RPBE gives Sn at the Σ9 (114)[11̄0] symmetric tilt grain boundary in bcc Mo (1.19 solute atoms per nm²) (remark: the same calculation in r2SCAN missed its lab check) a segregation energy from its most stable site in bulk Mo (negative if bound) (most stable site) of -1.23 eV.